Simulation summary

Task: estimate the r2SCAN+rVV10 result for AlMe2(OiPr) adsorbed on chlorinated monoclinic HfO2(-111), with 2.3 terminal Cl and 6.9 bridging Cl per nm² (associative (non-dissociative) adsorption at 0.76 nm⁻²).
Answer: shortest bond from adsorbate Al to surface Cl 2.46 Å, largest Al-O bond length change upon adsorption 0.060 Å, largest Al-C bond length change upon adsorption 0.022 Å and largest C-O bond length change upon adsorption 0.010 Å